1. In4Te2SeS (R3m), Sn substituting for In (site 1 of 4), 1 in 16: HSE06+D3(BJ) (remark: doubtful: it includes the strain energy of another functional's geometry) substitutional energy 1.2 eV
2. rhombohedral LaIrNi2 (No. 160), Ag replacing Ir, site fraction 1/8: rev-vdW-DF2 (remark: doubtful: it includes the strain energy of another functional's geometry) substitutional energy 0.9 eV
3. trigonal Hf6IrSb2 (No. 157), In replacing Sb, site fraction 1/6: r2SCAN meta-GGA substitutional energy 1.3 eV
4. zincite (ZnO), Nb replacing Zn, site fraction 1/18: optPBE-vdW substitutional energy 0.8 eV
5. La2SiO5 (P21/c), Sr substituting for La (7-fold site), 1 in 8: HSE06 hybrid DFT substitutional energy 4.3 eV
6. lithium niobite (LiNbO2), Ru replacing Li, site fraction 1/8: DFT (PBEsol) (remark: doubtful: the cell isn't fully relaxed) substitutional energy 7.6 eV
7. rhombohedral AgCu (No. 166), Ir replacing Cu, site fraction 1/16: DFT (PBEsol) substitutional energy 0.6 eV
8. tetragonal ordered Hf0.5Ti0.5Rh3 (No. 123), Na replacing Hf, site fraction 1/4: PET-OMat-S (machine-learned potential) substitutional energy 4.5 eV
9. tetragonal Ta2Ru3Co3 (No. 115), Nb replacing Ta (next to 8 Co and 4 Ru), site fraction 1/8: PET-OMat-S (machine-learned potential) substitutional energy 0.3 eV
10. tetragonal MnFe2Al (No. 139), Ag replacing Mn, site fraction 1/8: PET-OMat-S (machine-learned potential) substitutional energy 2.3 eV
11. trigonal ordered Hf0.8Ti0.2S2 (No. 164), Sb replacing Ti, site fraction 1/4: SevenNet-l3i5+D3(BJ) (machine-learned potential) substitutional energy 3.1 eV
12. In3GaS4 (P2/m), As substituting for S (site 1 of 4), 1 in 16: DFT (PBEsol) (remark: doubtful: it relaxed to a cell whose proportions differ from the given one's by over 8%) substitutional energy 1.7 eV
13. orthorhombic Pd2Al (No. 62), Mn replacing Al, site fraction 1/8: SevenNet-0 (machine-learned potential) substitutional energy 1.9 eV
14. YIr2GaSi (P4/nmm), Sc substituting for Y, 1 in 8: r2SCAN meta-GGA substitutional energy 0.4 eV
15. Co4Pd3Ni3 (Cm), Cu substituting for Ni (next to 5 Co, 4 Ni and 3 Pd), 1 in 9: DFT (PBEsol) substitutional energy 0.1 eV
16. trigonal SiC (No. 156), Ir replacing Si (site 5 of 5), site fraction 1/20: r2SCAN meta-GGA (remark: doubtful) substitutional energy 4.7 eV
17. cubic TiV2 (No. 227), W replacing Ti, site fraction 1/8: DFT (PBEsol) substitutional energy -0.7 eV
18. rhombohedral In4AlAs3Sb2 (No. 160), Bi replacing Sb (next to 4 In), site fraction 1/8: r2SCAN meta-GGA substitutional energy 0.5 eV
19. ScAl2CNO (R-3m), Ti substituting for Sc (next to 6 C), 1 in 6: r2SCAN meta-GGA substitutional energy 0.7 eV
20. monoclinic MgZn3SSe3 (No. 8), Cu replacing Mg, site fraction 1/4: r2SCAN meta-GGA substitutional energy 3.2 eV
21. trigonal ZrRuAl (No. 157), Cd replacing Al, site fraction 1/9: optB88-vdW (remark: doubtful: it includes the strain energy of another functional's geometry) substitutional energy 1.5 eV
22. orthorhombic Y3Sc2In2N7 (No. 44), Pb replacing In (site 2 of 2), site fraction 1/4: r2SCAN meta-GGA substitutional energy 2.7 eV
23. tetragonal VPd5As (No. 123), Ag replacing Pd (11-fold site), site fraction 1/20: DFT (PBEsol) substitutional energy 1.2 eV
24. PdNiGe (P4/nmm), Mo substituting for Ni, 1 in 8: r2SCAN meta-GGA substitutional energy 2.4 eV
25. Y2C3N6 (P-1), Au substituting for Y, 1 in 6: SevenNet-l3i5 (machine-learned potential) substitutional energy 8.6 eV
26. K2TlGaF6 (R-3), Br substituting for F, 1 in 18: HSE06 hybrid DFT substitutional energy 2.3 eV
27. cubic PtBiSe (No. 198), Pb replacing Bi, site fraction 1/8: PET-OMAD-S (machine-learned potential) substitutional energy -0.1 eV
28. monoclinic Ge3S2Se (No. 11), Cl replacing S (site 2 of 2), site fraction 1/8: DFT-LDA (remark: doubtful: it includes the strain energy of another functional's geometry) substitutional energy 0.2 eV
29. cubic MoCoGa (No. 216), Re replacing Mo, site fraction 1/8: PET-OMat-S (machine-learned potential) substitutional energy 0.6 eV
30. FeB-type TiSi (Pnma), Ag substituting for Si, 1 in 16: vdW-DF (remark: doubtful: it includes the strain energy of another functional's geometry) substitutional energy 2.2 eV
31. cubic BaAu4Bi (No. 216), Pt replacing Au, site fraction 1/16: r2SCAN meta-GGA substitutional energy 0.1 eV
32. rhombohedral La2Pd6B (No. 166), Al replacing B, site fraction 1/4: HSE06 hybrid DFT substitutional energy -1.3 eV